Simulation summary

| formula | case | functional | remark | result |
|---|---|---|---|---|
| clean copper (111) surface | ordered monolayer of the phosphonic acid C2H7O3P (R-PO(OH)2 → RPO3H* + ½ H2, R = ethyl), coverage 4.55 molecules nm⁻², 1 per surface cell | optB88-vdW on rev-vdW-DF2 geometries | not checked against measurements; noisy by about 0.05 eV | work function of the unfunctionalized surface 5.07 eV |
| amorphous Al2O3 on amorphous SiO2 | Al atom (bonded to 4 O at 1.75 to 1.81 Å; 4.8 Å into the amorphous Al2O3 from the interface) in a stack | r2SCAN ΔSCF on HSE06 geometries | atoms' shifts narrowly missed their lab check; one small model of the interface; the frozen core made Al's shifts 12% off in test molecules | ΔBE(Al 2p) vs. the amorphous Al₂O₃ interior mean 0.32 eV |
| non-crystalline SiO₂ with 4.1 surface OH groups per square nanometer | reaction O-H* + Si(OH)(OtBu)3 → O-Si(OtBu)3* + H2O (Si(OH)(OtBu)3 = tris(tert-butoxy)(hydroxy)silane), A = 1.45 nm² per cell | r2SCAN+rVV10 | one patch of a glass that a learned potential made; the slab has a lower form | Bader charge of the reacting H atom at the transition state 0.66 e; Bader charge of the reacting Si atom at the transition state 3.32 e |
| the reaction CH3CC* → CH2CC* + H* on Ru(10-11) | - | harmonic transition-state theory on optB88-vdW//rev-vdW-DF2 | the same calculation in rev-vdW-DF2 missed its lab check on barriers | log10(k1/s⁻¹), forward step, T = 200 °C 5.7; log10(k1/s⁻¹), forward step, T = 300 °C 6.9; log10(k1/s⁻¹), forward step, T = 400 °C 7.7; log₁₀(k_−1/s⁻¹), reverse step, per site with θ = 1 for each reacting adsorbate, T = 300 °C 6.8 |